Relaxed structures from a DFT study of these cases:
- an O vacancy with added 2 H near the interface of orthorhombic Hf0.5Zr0.5O2(100) on amorphous SiO2
- an O vacancy near the interface of orthorhombic Hf0.5Zr0.5O2(100) on amorphous SiO2

They can include metastable forms and reference structures, such as a clean host or a free molecule. Learned potentials proposed many of the starting structures, and made any amorphous part.

A periodic cell (H2Hf25O173Si37Zr25, charge +4), relaxed in r2SCAN:
262
Lattice="11.3069 0 0 0.0483 11.343 0 0 0 25.8547" pbc="T T T"
O 11.152 10.35 0.021
O 6.72 1.101 0.148
O 2.836 6.058 0.214
O 4.947 7.661 0.163
O 7.246 8.864 0.244
O 9.289 1.922 0.28
O 0.262 6.797 0.343
O 2.427 10.949 0.336
O 4.853 4.138 0.435
Hf 1.044 4.971 0.82
Zr 2.442 1.893 0.902
Zr 9.119 4.14 0.875
Hf 3.53 9.293 0.879
Zr 11.254 8.668 1.137
Zr 6.838 10.726 1.223
Hf 5.919 2.792 1.345
Zr 4.647 5.889 1.253
Hf 10.476 0.671 1.412
Hf 8.22 7.444 1.399
O 8.802 10.777 1.743
O 4.251 1.638 1.792
O 10.914 3.717 1.806
O 1.838 8.514 1.838
O 6.568 6.256 1.94
O 7.726 3.352 2.429
O 2.05 3.507 2.426
O 5.33 10.2 2.395
O 0.942 1.167 2.471
O 8.923 5.638 2.559
O 4.181 8.016 2.562
O 9.901 7.982 2.559
O 6.508 1.08 2.743
O 11.063 10.288 2.663
O 3.379 5.691 2.798
O 0.733 6.173 2.956
O 7.467 8.727 2.973
O 9.793 1.639 3.134
O 5.332 3.996 3.051
O 3.022 10.808 3.101
Zr 2.406 7.435 3.502
Zr 4.604 0.587 3.605
Zr 0.271 2.906 3.595
Zr 7.137 5.046 3.56
Zr 9.291 9.779 3.673
Hf 5.59 8.754 3.859
Hf 7.959 1.819 4.025
Hf 3.423 4.08 3.999
Hf 10.337 6.351 3.979
Hf 1.256 10.962 3.973
O 3.507 2.037 4.508
O 10.292 4.294 4.516
O 1.242 8.836 4.496
O 8.065 11.106 4.547
O 5.861 6.552 4.61
O 5.095 10.388 5.047
O 0.524 1.352 5.055
O 7.292 3.586 5.084
H 6.563 7.04 5.085
O 3.898 8.152 5.143
O 9.628 8.188 5.065
O 1.671 3.614 5.248
O 2.625 5.905 5.166
O 8.384 5.932 5.221
O 10.732 10.45 5.256
O 6.19 1.327 5.368
O 4.684 4.365 5.724
O 6.91 8.674 5.675
O 9.165 2.057 5.787
O 0.094 6.546 5.768
O 2.463 11.11 5.765
Zr 4.244 6.384 6.19
Zr 2.292 1.858 6.314
Zr 9.086 4.12 6.259
Zr 0.149 8.705 6.254
Zr 6.869 10.921 6.311
Hf 10.39 0.665 6.616
Hf 8.36 7.582 6.581
Hf 3.657 9.724 6.598
Hf 5.842 2.906 6.668
Hf 1.254 5.154 6.711
O 2.009 8.508 7.115
O 4.134 1.838 7.247
O 10.865 4.031 7.223
O 8.708 10.809 7.152
O 0.836 1.169 7.639
O 3.086 5.669 7.726
O 10.014 7.982 7.693
O 5.411 10.255 7.68
O 7.643 3.443 7.766
O 8.529 5.835 7.807
O 4.398 7.883 7.78
O 11.085 10.254 7.822
O 6.527 1.19 7.99
O 1.945 3.426 7.97
O 7.552 8.587 8.27
O 5.266 4.141 8.371
O 0.735 6.266 8.412
O 3.083 10.807 8.389
O 9.779 1.705 8.456
H 5.079 6.572 8.774
Zr 2.488 7.47 8.92
Zr 9.269 9.757 8.911
Zr 4.756 0.675 9.01
Zr 0.166 2.879 9.016
Zr 7.068 4.98 9.085
Hf 10.193 6.414 9.233
Hf 1.236 10.863 9.183
Hf 5.751 8.836 9.287
Hf 7.983 1.828 9.408
Hf 3.397 4.039 9.387
O 5.766 6.587 9.463
O 1.193 8.792 9.633
O 10.233 4.346 9.819
O 8.219 11.218 9.934
O 3.545 2.007 10.019
O 0.635 1.231 10.174
O 9.611 8.152 10.244
O 2.732 5.831 10.28
O 5.147 10.496 10.298
O 3.981 8.165 10.426
O 10.72 10.395 10.395
O 7.355 3.614 10.494
O 8.408 5.944 10.458
O 6.189 1.445 10.674
O 1.61 3.568 10.661
O 7.032 8.943 10.894
O 4.73 4.343 11.021
O 11.289 6.527 11.038
O 2.258 10.845 11.144
O 9.219 2.164 11.191
Zr 4.382 6.412 11.517
Zr 0.165 8.663 11.487
Zr 2.204 1.556 11.588
Zr 9.082 4.251 11.609
Zr 6.763 10.95 11.748
Hf 10.096 0.403 11.768
Hf 1.236 5.281 11.923
Hf 8.261 7.574 11.86
O 6.349 6.467 12.069
Hf 5.892 3.022 12.2
O 1.92 8.17 12.188
Hf 3.371 9.547 12.381
O 10.9 3.976 12.56
O 8.515 11.077 12.581
O 0.334 1.471 12.693
O 3.037 5.785 12.901
O 9.916 8.18 12.892
O 3.524 0.939 12.978
O 8.755 5.825 13.022
O 11.041 10.288 12.988
O 5.212 10.367 13.144
O 6.126 1.251 13.2
O 7.446 3.829 13.247
O 4.597 7.797 13.168
O 1.917 3.283 13.314
Si 0.313 2.866 13.501
Si 6.098 7.298 13.537
O 7.287 8.342 13.492
O 4.516 3.41 13.591
O 0.823 5.861 13.822
Si 4.835 0.48 13.856
Si 10.37 9.242 14.073
Si 7.787 5.179 14.193
O 2.672 9.851 14.175
Si 2.298 6.104 14.409
Si 3.171 3.482 14.464
O 6.442 6.059 14.553
O 0.348 8.629 14.81
O 11.026 2.671 14.926
O 2.897 4.859 15.245
O 2.607 7.44 15.218
Si 1.891 8.9 15.229
O 9.232 9.578 15.153
O 4.769 0.635 15.462
O 2.856 2.284 15.493
O 8.645 4.992 15.52
O 0.361 0.252 15.993
Si 11.045 1.717 16.251
Si 4.093 1.792 16.427
O 9.531 7.33 16.439
O 5.017 3.137 16.545
O 9.487 1.515 16.609
Si 9.223 8.914 16.666
O 1.806 9.527 16.716
Si 9.409 5.752 16.762
O 10.789 4.953 17.035
Si 0.564 10.465 17.179
O 7.469 3.046 17.275
O 0.528 2.581 17.359
O 7.798 9.116 17.443
O 10.479 9.637 17.41
Si 6.027 3.567 17.753
O 3.663 1.351 17.917
Si 8.651 2.13 17.852
Si 11.046 3.769 18.14
O 6.102 5.141 18.143
O 8.643 5.567 18.147
O 0.901 11.276 18.528
O 8.001 0.911 18.672
O 9.685 3.059 18.697
Si 7.072 8.893 18.916
O 5.556 2.73 19.049
Si 7.33 5.791 19.027
O 5.456 9.055 19.179
O 7.29 7.359 19.327
Si 4.258 1.827 19.374
O 0.61 4.31 19.355
O 1.201 6.9 19.697
O 7.794 9.93 19.923
Si 8.42 0.049 19.969
Si 0.292 10.943 19.99
O 10.052 11.284 20.034
O 4.736 0.529 20.18
O 0.496 9.37 20.183
O 3.282 2.649 20.392
O 7.476 5.023 20.435
Si 1.11 5.428 20.37
O 3.053 8.719 20.354
Si 1.53 8.223 20.58
Si 4.655 8.772 20.582
O 2.585 5.1 20.916
O 0.969 0.476 21.122
O 5.056 4.402 21.146
O 7.967 0.87 21.261
O 5.136 7.407 21.328
Si 3.556 3.925 21.384
Si 4.683 0.121 21.747
Si 6.554 4.593 21.682
O 0.148 5.503 21.684
O 5.01 9.887 21.713
O 1.163 7.885 22.137
O 7.13 3.22 22.284
O 3.255 0.417 22.394
Si 7.212 1.626 22.425
Si 1.684 0.668 22.528
O 5.754 0.963 22.621
O 6.468 5.738 22.837
Si 0.447 6.602 22.829
Si 5.442 6.989 22.855
O 3.406 3.694 23.001
O 1.404 2.144 23.148
O 4.069 6.653 23.659
O 10.391 6.835 23.674
O 6.173 8.195 23.703
O 1.191 10.951 23.654
O 8.107 1.404 23.778
O 1.554 6.141 23.928
Si 2.535 2.87 24.072
Si 2.799 6.909 24.634
O 3.338 1.781 24.964
O 2.621 8.457 25.111
Si 10.143 6.498 25.238
Si 5.897 8.684 25.186
Si 1.112 11.161 25.224
Si 7.918 1.931 25.251
O 1.878 3.613 25.435
O 10.64 4.816 25.452
O 7.419 3.432 25.641
O 5.206 10.107 25.587
O 0.597 1.286 25.789
O 8.61 5.949 25.821
O 9.645 8.05 25.846

A periodic cell (H2Hf25O173Si37Zr25, charge +4), relaxed in r2SCAN:
262
Lattice="11.3069 0 0 0.0483 11.343 0 0 0 25.8547" pbc="T T T"
O 11.169 10.35 0.005
O 6.727 1.116 0.155
O 2.845 6.066 0.19
O 4.948 7.683 0.158
O 9.297 1.934 0.292
O 0.287 6.8 0.316
O 7.256 8.858 0.254
O 2.447 10.954 0.332
O 4.859 4.141 0.485
Hf 1.056 4.982 0.833
Zr 2.467 1.886 0.899
Zr 9.117 4.144 0.925
Hf 3.556 9.305 0.91
Zr 11.278 8.663 1.11
Zr 4.642 5.919 1.247
Zr 6.846 10.729 1.221
Hf 10.494 0.666 1.393
Hf 5.943 2.799 1.375
Hf 8.241 7.437 1.405
O 8.818 10.773 1.73
O 4.273 1.617 1.79
O 10.936 3.725 1.818
O 1.856 8.504 1.835
O 6.556 6.28 1.969
O 5.368 10.145 2.405
O 0.963 1.149 2.455
O 7.719 3.376 2.452
O 2.079 3.474 2.461
O 9.944 7.967 2.537
O 8.902 5.651 2.6
O 4.204 7.975 2.567
O 11.077 10.283 2.645
O 6.53 1.063 2.736
O 3.357 5.653 2.76
O 0.75 6.146 2.927
O 7.522 8.709 2.984
O 9.822 1.65 3.112
O 5.342 3.974 3.124
O 3.035 10.775 3.061
Zr 2.421 7.414 3.487
Zr 4.622 0.538 3.585
Zr 0.306 2.891 3.587
Zr 7.07 5.139 3.65
Zr 9.31 9.768 3.652
Hf 5.663 8.648 3.903
Hf 1.271 10.939 3.948
Hf 7.995 1.837 3.984
Hf 3.453 4.071 4.007
Hf 10.361 6.328 3.967
O 3.542 2.015 4.511
O 10.342 4.273 4.521
O 1.24 8.816 4.475
O 8.137 11.134 4.53
O 5.879 6.58 4.697
O 0.539 1.332 5.036
O 9.643 8.152 5.036
O 5.106 10.355 5.036
O 7.318 3.571 5.087
O 3.864 8.189 5.116
O 2.698 5.876 5.151
O 8.461 5.884 5.24
O 10.749 10.424 5.25
O 6.215 1.282 5.319
O 1.708 3.595 5.277
O 0.164 6.531 5.748
O 7.001 8.836 5.661
O 2.471 11.103 5.74
O 9.186 2.054 5.777
O 4.731 4.337 5.842
Zr 4.349 6.467 6.101
Zr 9.132 4.102 6.247
Zr 0.16 8.675 6.236
Zr 2.317 1.83 6.302
Zr 6.912 10.87 6.269
Hf 8.317 7.56 6.49
Hf 10.402 0.645 6.585
Hf 5.922 2.793 6.59
Hf 3.682 9.745 6.584
Hf 1.331 5.151 6.702
O 2.019 8.53 7.115
O 4.157 1.781 7.223
O 10.91 4.048 7.222
O 8.724 10.835 7.168
O 0.83 1.163 7.618
H 4.669 4.462 7.65
O 9.98 7.965 7.638
O 4.429 7.927 7.718
O 5.426 10.286 7.681
O 7.609 3.473 7.762
O 3.183 5.67 7.752
O 8.569 5.828 7.809
O 11.086 10.232 7.814
O 6.542 1.206 7.99
O 1.966 3.417 8.008
O 7.546 8.57 8.241
O 9.773 1.739 8.434
O 5.176 4.057 8.393
O 0.771 6.272 8.396
O 3.084 10.822 8.391
H 5.036 6.531 8.726
Zr 2.518 7.478 8.881
Zr 9.264 9.736 8.883
Zr 4.754 0.686 8.998
Zr 0.139 2.868 8.987
Zr 7.141 5.036 9.075
Hf 10.223 6.424 9.197
Hf 1.23 10.846 9.165
Hf 5.754 8.841 9.251
Hf 7.979 1.84 9.4
O 5.764 6.555 9.369
Hf 3.251 4.029 9.546
O 1.201 8.771 9.631
O 10.227 4.353 9.812
O 8.273 11.243 9.958
O 0.657 1.229 10.146
O 3.541 1.995 10.098
O 9.626 8.145 10.217
O 2.657 5.859 10.339
O 5.154 10.5 10.285
O 8.415 5.957 10.436
O 4.002 8.134 10.357
O 10.722 10.385 10.379
O 7.334 3.639 10.472
O 6.198 1.455 10.662
O 1.575 3.567 10.712
O 7.057 8.961 10.858
O 4.7 4.376 11.035
O 11.272 6.531 11.051
O 9.206 2.181 11.188
O 2.207 10.811 11.161
Zr 4.329 6.448 11.531
Zr 0.186 8.673 11.477
Zr 2.17 1.495 11.614
Zr 9.075 4.254 11.596
Hf 10.038 0.383 11.738
Zr 6.748 10.946 11.734
Hf 8.265 7.59 11.838
Hf 1.194 5.304 11.973
O 6.318 6.514 12.026
Hf 5.87 3.029 12.175
O 1.943 8.188 12.207
Hf 3.342 9.609 12.49
O 10.87 3.984 12.581
O 8.486 11.077 12.602
O 0.28 1.465 12.661
O 3.018 5.788 12.94
O 9.916 8.184 12.876
O 3.472 0.775 13.01
O 8.724 5.831 12.997
O 11.029 10.293 12.976
O 6.085 1.258 13.17
O 7.408 3.838 13.234
O 4.576 7.826 13.174
O 5.251 10.343 13.178
O 1.877 3.241 13.339
Si 0.268 2.843 13.497
Si 6.087 7.325 13.507
O 7.289 8.354 13.469
O 4.453 3.34 13.552
Si 4.843 0.458 13.873
O 0.804 5.857 13.871
Si 10.358 9.246 14.063
Si 7.757 5.191 14.172
O 2.658 9.834 14.279
Si 3.138 3.442 14.471
Si 2.286 6.081 14.452
O 6.411 6.074 14.514
O 0.326 8.622 14.812
O 10.966 2.632 14.912
O 9.216 9.588 15.136
O 2.886 4.819 15.261
O 2.577 7.41 15.28
Si 1.852 8.864 15.297
O 4.793 0.629 15.475
O 2.852 2.242 15.504
O 8.61 5.012 15.502
O 0.346 0.239 15.993
Si 11.023 1.702 16.253
Si 4.1 1.78 16.439
O 9.496 7.345 16.426
O 5.014 3.133 16.535
O 9.475 1.488 16.638
Si 9.384 5.765 16.745
Si 9.181 8.93 16.652
O 1.74 9.489 16.781
O 10.768 4.966 17.002
Si 0.514 10.468 17.2
O 0.516 2.598 17.327
O 7.468 3.05 17.269
O 7.75 9.134 17.415
O 10.42 9.656 17.418
Si 6.024 3.576 17.741
O 3.678 1.344 17.931
Si 8.644 2.138 17.867
Si 11.04 3.789 18.113
O 6.094 5.153 18.117
O 8.633 5.575 18.137
O 0.844 11.317 18.526
O 7.986 0.939 18.705
O 9.687 3.078 18.688
Si 7.044 8.909 18.898
O 5.554 2.755 19.045
Si 7.314 5.804 19.01
O 5.433 9.079 19.18
O 0.614 4.342 19.316
O 7.266 7.373 19.294
Si 4.269 1.839 19.385
O 1.209 6.922 19.687
O 7.785 9.932 19.904
Si 8.4 0.053 19.988
Si 0.272 10.966 20.001
O 10.03 11.291 20.074
O 4.772 0.556 20.197
O 0.499 9.393 20.158
O 3.282 2.657 20.394
O 7.46 5.042 20.42
Si 1.112 5.446 20.35
O 3.047 8.74 20.381
Si 1.52 8.243 20.579
Si 4.651 8.795 20.593
O 2.583 5.108 20.897
O 0.961 0.497 21.122
O 5.05 4.414 21.147
O 7.933 0.847 21.29
O 5.148 7.43 21.326
Si 3.55 3.937 21.384
Si 6.55 4.607 21.674
O 0.149 5.513 21.662
O 5.016 9.908 21.723
Si 4.692 0.144 21.763
O 1.12 7.91 22.127
O 7.133 3.232 22.265
O 3.252 0.44 22.378
Si 7.204 1.641 22.444
Si 1.683 0.687 22.526
O 5.743 0.988 22.657
O 6.469 5.751 22.831
Si 0.437 6.607 22.816
Si 5.45 7.009 22.855
O 3.395 3.714 23
O 1.402 2.158 23.152
O 1.206 10.956 23.645
O 4.073 6.684 23.651
O 10.38 6.804 23.668
O 6.189 8.208 23.704
O 8.114 1.438 23.787
O 1.564 6.166 23.9
Si 2.535 2.883 24.078
Si 2.798 6.935 24.625
O 3.347 1.788 24.953
O 2.624 8.478 25.122
Si 10.15 6.482 25.238
Si 5.911 8.698 25.187
Si 1.134 11.161 25.216
Si 7.925 1.95 25.266
O 1.891 3.618 25.45
O 10.647 4.813 25.478
O 5.226 10.124 25.589
O 7.426 3.448 25.666
O 0.614 1.286 25.78
O 8.618 5.937 25.842
O 9.656 8.038 25.836

A periodic cell (H2Hf25O173Si37Zr25, charge +4), relaxed in r2SCAN:
262
Lattice="11.3069 0 0 0.0483 11.343 0 0 0 25.8547" pbc="T T T"
O 11.168 10.351 -0.002
O 6.721 1.12 0.144
O 2.844 6.063 0.193
O 4.937 7.687 0.172
O 9.294 1.925 0.292
O 0.285 6.794 0.316
O 7.249 8.855 0.277
O 2.443 10.951 0.336
O 4.862 4.14 0.475
Hf 1.058 4.976 0.829
Zr 2.468 1.885 0.901
Zr 9.118 4.14 0.918
Hf 3.548 9.306 0.926
Zr 11.285 8.66 1.101
Zr 4.643 5.913 1.246
Zr 6.84 10.741 1.22
Hf 10.497 0.661 1.391
Hf 5.944 2.799 1.366
Hf 8.247 7.435 1.409
O 8.81 10.761 1.733
O 4.277 1.612 1.789
O 10.934 3.719 1.815
O 1.86 8.49 1.843
O 6.552 6.281 1.974
O 7.718 3.375 2.446
O 5.395 10.143 2.433
O 0.965 1.145 2.453
O 2.082 3.476 2.452
O 9.957 7.961 2.525
O 8.899 5.644 2.596
O 4.213 7.984 2.595
O 11.08 10.28 2.639
O 6.533 1.067 2.727
O 3.366 5.655 2.761
O 0.765 6.126 2.923
O 7.535 8.668 3.032
O 9.818 1.64 3.111
O 5.342 3.978 3.115
O 3.044 10.767 3.054
Zr 2.432 7.409 3.504
Zr 4.628 0.541 3.587
Zr 0.306 2.89 3.584
Zr 7.064 5.136 3.645
Zr 9.309 9.767 3.646
Hf 10.375 6.3 3.949
Hf 5.669 8.641 3.931
Hf 1.277 10.932 3.945
Hf 7.992 1.838 3.978
Hf 3.455 4.077 4.011
O 3.534 2.014 4.501
O 10.343 4.253 4.526
O 1.244 8.818 4.469
O 8.125 11.128 4.535
O 5.912 6.581 4.747
O 0.527 1.326 5.033
O 9.647 8.131 5
O 7.313 3.572 5.081
O 3.879 8.179 5.142
O 5.111 10.358 5.058
O 2.715 5.879 5.151
O 8.487 5.854 5.232
O 10.738 10.414 5.247
O 6.198 1.302 5.299
O 1.706 3.591 5.269
O 0.166 6.534 5.731
O 6.993 8.838 5.746
O 2.466 11.1 5.735
O 9.164 2.041 5.785
O 4.723 4.338 5.834
Zr 4.353 6.466 6.155
Zr 0.155 8.664 6.228
Zr 2.322 1.822 6.298
Zr 9.099 4.081 6.277
Zr 6.893 10.914 6.277
Hf 8.325 7.519 6.413
Hf 10.406 0.645 6.57
Hf 5.915 2.814 6.593
Hf 3.685 9.742 6.597
Hf 1.32 5.141 6.683
O 1.988 8.548 7.106
O 4.16 1.753 7.215
O 10.883 4.063 7.226
O 8.708 10.784 7.175
O 0.825 1.167 7.607
O 9.939 7.986 7.617
H 4.622 4.478 7.677
O 3.134 5.655 7.721
O 4.335 7.967 7.745
O 5.464 10.247 7.725
O 7.574 3.495 7.768
O 8.482 5.876 7.836
O 11.107 10.252 7.808
O 6.555 1.194 7.965
O 1.949 3.41 7.995
O 7.508 8.443 8.317
O 9.76 1.732 8.422
O 5.132 4.022 8.384
O 0.744 6.282 8.373
O 3.101 10.819 8.383
Zr 2.499 7.449 8.866
Zr 9.356 9.82 8.89
Zr 4.771 0.677 9.002
Zr 0.131 2.866 8.985
H 7.832 7.85 9.012
Zr 7.001 5.133 9.136
Hf 10.206 6.41 9.187
Hf 1.262 10.852 9.167
Hf 5.577 8.774 9.321
Hf 7.963 1.888 9.393
Hf 3.241 4.016 9.531
O 5.749 6.607 9.483
O 1.191 8.774 9.621
O 10.227 4.361 9.81
O 8.285 11.258 9.952
O 0.654 1.232 10.132
O 3.522 1.978 10.072
O 9.556 8.169 10.174
O 2.662 5.85 10.312
O 5.069 10.495 10.336
O 3.898 8.178 10.432
O 10.737 10.408 10.374
O 7.306 3.667 10.491
O 8.415 5.975 10.457
O 6.195 1.444 10.629
O 1.566 3.567 10.701
O 6.991 8.931 10.859
O 4.701 4.34 11.013
O 11.254 6.556 11.024
O 9.188 2.197 11.178
O 2.203 10.813 11.151
Zr 4.402 6.416 11.461
Zr 0.18 8.68 11.47
Zr 2.166 1.504 11.611
Zr 9.06 4.275 11.597
Hf 10.017 0.401 11.735
Zr 6.731 10.934 11.719
Hf 1.199 5.325 11.943
Hf 8.247 7.591 11.873
O 6.348 6.441 12.093
Hf 5.887 3.031 12.182
O 1.891 8.199 12.233
Hf 3.363 9.571 12.416
O 0.267 1.487 12.647
O 10.872 4.006 12.567
O 8.47 11.067 12.589
O 3.035 5.797 12.881
O 9.909 8.2 12.868
O 3.484 0.836 12.991
O 8.739 5.839 13.024
O 11.012 10.315 12.965
O 4.588 7.802 13.131
O 6.088 1.251 13.15
O 5.236 10.347 13.168
O 1.886 3.256 13.319
O 7.426 3.838 13.253
Si 0.274 2.868 13.482
Si 6.078 7.291 13.537
O 7.265 8.343 13.486
O 4.479 3.369 13.552
O 0.826 5.878 13.836
Si 4.833 0.463 13.857
Si 10.362 9.263 14.056
Si 7.772 5.189 14.197
O 2.681 9.85 14.214
Si 2.317 6.108 14.397
Si 3.15 3.466 14.451
O 6.428 6.07 14.571
O 0.34 8.648 14.794
O 10.99 2.658 14.906
O 9.221 9.587 15.136
O 2.906 4.853 15.225
O 2.603 7.437 15.227
Si 1.878 8.893 15.245
O 4.791 0.65 15.458
O 2.861 2.278 15.495
O 8.638 5.005 15.519
O 0.359 0.255 15.979
Si 11.038 1.719 16.241
Si 4.108 1.804 16.427
O 9.518 7.346 16.432
O 5.03 3.151 16.536
O 9.488 1.508 16.621
Si 9.206 8.931 16.654
O 1.779 9.515 16.733
Si 9.406 5.767 16.759
O 10.791 4.972 17.019
Si 0.546 10.476 17.177
O 0.531 2.6 17.327
O 7.481 3.061 17.272
O 7.78 9.137 17.428
O 10.456 9.659 17.401
Si 6.037 3.585 17.746
O 3.683 1.362 17.917
Si 8.659 2.144 17.858
Si 11.058 3.787 18.12
O 6.112 5.16 18.132
O 8.653 5.58 18.15
O 0.881 11.307 18.514
O 8.003 0.938 18.688
O 9.702 3.076 18.688
Si 7.065 8.913 18.907
O 5.565 2.755 19.045
Si 7.335 5.81 19.023
O 5.452 9.074 19.181
O 0.633 4.327 19.328
O 7.292 7.379 19.31
Si 4.275 1.844 19.375
O 1.218 6.914 19.688
O 7.794 9.945 19.913
Si 8.422 0.062 19.977
Si 0.294 10.962 19.984
O 10.053 11.292 20.046
O 4.766 0.551 20.18
O 0.513 9.388 20.151
O 3.295 2.661 20.392
O 7.476 5.051 20.435
Si 1.125 5.44 20.356
O 3.06 8.729 20.377
Si 1.531 8.238 20.575
Si 4.663 8.791 20.591
O 2.596 5.111 20.908
O 0.977 0.49 21.114
O 5.064 4.415 21.152
O 7.97 0.874 21.274
O 5.16 7.431 21.334
Si 3.564 3.937 21.387
Si 4.7 0.145 21.748
Si 6.561 4.613 21.685
O 0.157 5.508 21.665
O 5.024 9.909 21.717
O 1.126 7.908 22.124
O 7.147 3.24 22.278
O 3.266 0.444 22.377
Si 7.223 1.646 22.432
Si 1.695 0.684 22.519
O 5.762 0.989 22.63
O 6.472 5.754 22.845
Si 0.442 6.607 22.815
Si 5.454 7.013 22.865
O 3.409 3.708 23.003
O 1.411 2.155 23.146
O 1.216 10.956 23.642
O 4.074 6.692 23.659
O 10.383 6.804 23.665
O 6.189 8.211 23.721
O 8.12 1.429 23.782
O 1.566 6.168 23.904
Si 2.543 2.877 24.075
Si 2.797 6.939 24.631
O 3.349 1.782 24.955
O 2.616 8.479 25.134
Si 10.15 6.481 25.235
Si 5.907 8.698 25.204
Si 1.136 11.161 25.212
Si 7.927 1.948 25.258
O 1.894 3.614 25.445
O 10.645 4.81 25.474
O 5.224 10.126 25.605
O 7.431 3.447 25.657
O 0.615 1.286 25.779
O 8.617 5.938 25.844
O 9.656 8.038 25.831
